Compound & Space group & Theory & Result & experimental value \\
\hline
Ni4GeSi3 & Pm & DFT-r2SCAN & density ρ 6.64 g/cc; E_compound − E_competing phases 23 meV atom⁻¹; atomization energy per atom 4.97 eV/atom; DOS at the Fermi level 0.26 per eV per atom & - \\
Ga4Pt & Im-3m & DFT-r2SCAN & density ρ 8.05 g/cc; E_compound − E_competing phases 301 meV atom⁻¹; atomization energy per atom 3.48 eV/atom; DOS at the Fermi level 0.49 per eV per atom & - \\
SnNaS2 & Fd-3m & DFT-PBEsol & density ρ 3.98 g/cc; E_compound − E_competing phases 70 meV atom⁻¹; DOS at the Fermi level 0.56 per eV per atom & - \\
CdRe2O8 & P-3m1 & r2SCAN+rVV10 & density ρ 6.20 g/cc; E_compound − E_competing phases -118 meV atom⁻¹; atomization energy per atom 5.29 eV/atom & CdRe2O8 (phase not stated): density 5.99 g/cm³ \\
AlPtNaO4 & Imma & DFT-r2SCAN & density ρ 6.60 g/cc; E_compound − E_competing phases -9 meV atom⁻¹; atomization energy per atom 5.00 eV/atom & - \\
Sn6Fe2Mn4Er & Cmm2 & DFT-r2SCAN & density ρ 8.32 g/cc; E_compound − E_competing phases 17 meV atom⁻¹; DOS at the Fermi level 0.48 per eV per atom & - \\
WSiO5 & Pnma & DFT-r2SCAN & density ρ 4.82 g/cc; E_compound − E_competing phases 50 meV atom⁻¹; atomization energy per atom 6.38 eV/atom & - \\
Sn2GeRuS4 & P1 & DFT-r2SCAN & density ρ 5.05 g/cc; E_compound − E_competing phases 113 meV atom⁻¹; atomization energy per atom 3.96 eV/atom & - \\
Ni5Mn5Li3Ge5 & I-4m2 & DFT-r2SCAN & density ρ 6.75 g/cc; E_compound − E_competing phases 26 meV atom⁻¹; atomization energy per atom 3.85 eV/atom; DOS at the Fermi level 0.32 per eV per atom & - \\
VFeSi4 & P6222 & DFT-r2SCAN & density ρ 5.07 g/cc; E_compound − E_competing phases 168 meV atom⁻¹; atomization energy per atom 4.87 eV/atom; DOS at the Fermi level 0.33 per eV per atom & - \\
LiSbP2O7 & C2 & DFT-r2SCAN & density ρ 3.86 g/cc; E_compound − E_competing phases 66 meV atom⁻¹; atomization energy per atom 4.95 eV/atom & - \\
TiSrO3 & R3m & DFT-r2SCAN & density ρ 5.09 g/cc; E_compound − E_competing phases -47 meV atom⁻¹; atomization energy per atom 6.45 eV/atom & TiSrO3 (cubic, Pm-3m): density 5.11 g/cm³ \\